Computed values

We ran CCSD(T)//ωB97X-D3(BJ) on the gas-phase dissociative electron attachment e⁻ + SiH3(OtBu) → SiH2(OtBu)⁻ + H (remark: not checked against measurements) and found that its thermochemical threshold energy at 0 K is 2.67 eV.
We ran B2GP-PLYP-D3(BJ)//ωB97X-D3(BJ) on the gas-phase ion-pair process e⁻ + BCl2(O2CH) → BCl2⁺ + O2CH⁻ + e⁻ (remark: not checked against measurements) and found that its thermochemical threshold energy at 0 K is 9.39 eV.
When the gas-phase dissociative electron attachment e⁻ + BH2Me → BH2⁻ + CH3 is calculated with r2SCAN-D4//ωB97X-D3(BJ) (remark: not checked against measurements; a ground state's spin is unsure), the thermochemical threshold energy at 0 K is 3.72 eV.
We ran CCSD(T)//ωB97X-D3(BJ) on the gas-phase dissociative ionization e⁻ + HfCl2Br2 → HfCl2Br + Br⁺ + 2 e⁻ (remark: not checked against measurements) and found that its thermochemical threshold energy at 0 K is 16.18 eV.
When the reaction PHCl2(g) + e⁻ → PCl2⁺(g) + H⁻(g) + e⁻ is calculated with CCSD(T)//ωB97X-D3(BJ) (remark: not checked against measurements), the thermochemical threshold energy at 0 K is 10.93 eV.
When the gas-phase dissociative electron attachment e⁻ + i-C3F7 → CF3CF⁻ + CF3 (parent molecule: heptafluoroisopropyl radical) is calculated with ωB97M-V//ωB97X-D3(BJ) (remark: not checked against measurements), the thermochemical threshold energy at 0 K is 1.93 eV.
We ran r2SCAN-D4//ωB97X-D3(BJ) on the gas-phase dissociative ionization e⁻ + SiH(NHtBu)2 → Si(NHtBu)2 + H⁺ + 2 e⁻ (remark: not checked against measurements) and found that its thermochemical threshold energy at 0 K is 15.50 eV.
When the gas-phase ion-pair formation e⁻ + InMe(iBu) → InMe⁻ + iBu⁺ (rearranged) + e⁻ is calculated with B2GP-PLYP-D3(BJ)//ωB97X-D3(BJ) (remark: not checked against measurements), the thermochemical threshold energy at 0 K is 7.27 eV.